Simulation summary

formula & symmetry & system & functional & work function Φ [eV] & expt. \\
\hline
Fe2CoNi (100) & I-4m2 & film thickness 3.5 Å & PBEsol & 4.4 & - \\
ZrSi2-type hafnium digermanide (001) & - & film thickness 7.4 Å & LDA & 4.4 & - \\
Au3Cd2 & C2/m & (001) surface, 14.2 Å film & revPBE & 4.2 & - \\
δ′-niobium(III) nitride (10-10) & P63/mmc & film thickness 10.2 Å & PBEsol & 3.8 & NbN (phase not stated): work function 3.92 eV \\
corundum-type dititanium trioxide (0001) & - & film thickness 9.3 Å & LDA & 3.4 & Ti2O3 (R-3c): work function 3.9 eV (single crystal, (10-12) face, UHV cleaved) \\
Ti9Se2 (010) & Pbam & film thickness 7.7 Å & PBEsol & 3.9 & - \\
WMo2 (001) & Fmmm & film thickness 20.0 Å & PBEsol & 4.7 & - \\
TiCu2 & - & (001)-cut slab, ca. 9 Å thick, in the ordered crystal's own setting, outermost Cu sites occupied by Si & optB88-vdW & 3.4 & - \\